r²SCAN+rVV10 gives NaHoF4 (space group P4/nbm) a ρ_calc of 5.75 g/cm³.